Simulation summary

MoCr2MnAl2 (P4mm) by r²SCAN => unsigned quadrupole coupling constant (QCC) of Mn 6.03 MHz, highest-frequency Mn NQR line 1.81 MHz
La2NiIr4As3 (P-4m2) by r²SCAN => unsigned quadrupole coupling constant (QCC) of Ni 3.78 MHz, highest-frequency Ni NQR line 1.89 MHz
LaPt2Al (P63/mmc) by r²SCAN => unsigned quadrupole coupling constant (QCC) of Al 11.0 MHz, highest-frequency Al NQR line 3.29 MHz
La3CoNi (C2/m) by r²SCAN => unsigned quadrupole coupling constant (QCC) of Ni 17.7 MHz, highest-frequency Ni NQR line 9.76 MHz
Rb3AlAs2 (Ibam) by r2SCAN+rVV10 => unsigned quadrupole coupling constant (QCC) of As 74.8 MHz, highest-frequency As NQR line 37.4 MHz
Bi3Mg2Sb3O14 (R-3m) by r²SCAN => unsigned quadrupole coupling constant (QCC) of Sb 196 MHz, highest-frequency Sb NQR line 58.3 MHz
SrCaGa2Si2 (P63/mmc) by r²SCAN => unsigned quadrupole coupling constant (QCC) of Ca 0.727 MHz, highest-frequency Ca NQR line 0.156 MHz, V_zz(Ga) 1.49 ×10²¹ V/m², EFG asymmetry parameter η at the Ga site 0.00, unsigned quadrupole coupling constant (QCC) of Ga 6.16 MHz, highest-frequency Ga NQR line 3.08 MHz
La2Cu4InAl3 (P-4m2) by r²SCAN => unsigned quadrupole coupling constant (QCC) of In 94.9 MHz, highest-frequency In NQR line 15.8 MHz